{"formula": "SrMoTeO6", "sg": "P312", "xc": "DFT (PBEsol)", "lowest optical phonon frequency at Γ (imaginary shown as negative) [cm⁻¹]": -162.2}
{"formula": "TlNa2AgO2", "sg": "I4/mmm", "xc": "DFT (PBEsol)", "lowest optical phonon frequency at Γ (imaginary shown as negative) [cm⁻¹]": -62.58}
{"formula": "Au₃Sn", "sg": "Fm3̄m", "xc": "DFT (PBEsol)", "lowest optical phonon frequency at Γ (imaginary shown as negative) [cm⁻¹]": 79.46}
{"formula": "ordered ZnS₀.₂Te₀.₈", "sg": "I4̄", "xc": "SevenNet-0 (machine-learned potential)", "lowest optical phonon frequency at Γ (imaginary shown as negative) [cm⁻¹]": 52.44}
{"formula": "Sc₄ZrHg", "sg": "P4/mmm", "xc": "hybrid DFT (HSE06)", "lowest optical phonon frequency at Γ (imaginary shown as negative) [cm⁻¹]": 61.61}
{"formula": "NaBaTeF", "sg": "P4/nmm", "xc": "PET-MAD-S 1.6+D3(BJ) (machine-learned potential)", "lowest optical phonon frequency at Γ (imaginary shown as negative) [cm⁻¹]": 64.05}
{"formula": "C20F18", "sg": "C2", "xc": "rVV10", "lowest optical phonon frequency at Γ (imaginary shown as negative) [cm⁻¹]": 31.65}
{"formula": "XeC2O4F2", "sg": "C2/m", "case": "at 1 GPa", "xc": "HSE06+D3(BJ)", "lowest optical phonon frequency at Γ (imaginary shown as negative) [cm⁻¹]": 62.05}
{"formula": "C₆H₄ClNO₂", "sg": "P1", "case": "2 GPa", "xc": "HSE06+D3(BJ)", "lowest optical phonon frequency at Γ (imaginary shown as negative) [cm⁻¹]": 74.00}
{"formula": "CS₂", "sg": "P4₂/mnm", "xc": "CHGNet 0.3.0+D3(BJ) (machine-learned potential)", "remark": "doubtful: it relaxed to a cell whose proportions differ from the given one's by over 8%", "lowest optical phonon frequency at Γ (imaginary shown as negative) [cm⁻¹]": -182.6}
{"formula": "Rh₂Pt₅", "sg": "C2/m", "xc": "PET-OMAD-S (machine-learned potential)", "lowest optical phonon frequency at Γ (imaginary shown as negative) [cm⁻¹]": 96.97}
{"formula": "AlB2-type VB₂", "sg": "P6/mmm", "xc": "PET-OMat-S (machine-learned potential)", "lowest optical phonon frequency at Γ (imaginary shown as negative) [cm⁻¹]": 457.9}